Simulation summary

| compound | space group | system | theory | remark | result | observed |
|---|---|---|---|---|---|---|
| 2H-gallium arsenide | - | Ge_Ga, 1 out of 24 | PBE | doubtful: it includes the strain energy of another functional's geometry | substitution energy 1.18 eV | - |
| HfTi3Si4 | Pm | Ta substituting for Hf, 1 in 4 | PET-OMat-S (machine-learned potential) | - | substitution energy 0.59 eV | - |
| α-Ga4GeO8 | C2/m, monoclinic | V_Ga^0 (6-fold site), simulation box of 26 atoms | PBEsol | - | net spin moment of the cell 3 μB; largest spin moment on one atom 0.661 μB | - |
| InGa3Se3S | P3m1 | Sn substituting for In, under +2% of biaxial strain in the (0001) plane (on the ordered crystal's own axes), 1 in 4 | PBE+D3 | doubtful: it includes the strain energy of another functional's geometry | substitution energy 1.19 eV | - |
| HgSe (mercury selenide) | - | (110)-oriented film, roughly 9 angstroms thick | HSE06 | - | electron affinity 4.47 eV | - |
| Mo2W | P-3m1, trigonal | Zr_W, 1 out of 9 | r2SCAN | - | density of states within about 0.4 eV of the Fermi level 0.493 states/eV per atom | - |
| Zn2SeS | P-4m2 | - | r2SCAN | - | shear modulus (Hill average) 32.68 GPa; Young's modulus (Hill average) 85.08 GPa; elastic constant C11 124.0 GPa; elastic constant C12 32.58 GPa; elastic constant C13 58.01 GPa; elastic constant C33 98.12 GPa | - |
| zinc-blende magnesium oxide | - | V_O^0, O-rich limit, 32-atom supercell | rSCAN | doubtful: it includes the strain energy of another functional's geometry | formation energy 6.84 eV | - |
| Mo2WS4Se2 | P3m1, trigonal | V_Mo^0 (next to 6 S), simulation box of 36 atoms | LDA | doubtful: the moment doesn't fit the electron count, so bands are partly filled on this k-mesh | net spin moment of the cell 1.664 μB; largest spin moment on one atom 0.212 μB | - |
| PtSeTe | P-3m1, trigonal | Fe_Pt (next to 6 Te), 1 out of 8 | PBE | - | density of states within about 0.4 eV of the Fermi level 0.447 states/eV per atom; spin polarisation near the Fermi level -12.40 %; net spin moment of the cell 1.116 μB; largest spin moment on one atom 0.987 μB | - |
| K2WCl6 | Fm-3m | - | PBE | - | lattice constant a 9.990 Å; density 3.163 g/cm³; mean distance to the nearest neighbour 2.638 Å; mean distance from Cl to its nearest neighbour 2.382 Å | a = 9.88 Å (K2PtCl6 type) |
| HgSiCSe | R3m, rhombohedral | - | PET-MAD-S 1.6 (machine-learned potential) | doubtful: it includes the strain energy of another functional's geometry | formation energy 0.67 eV per atom | - |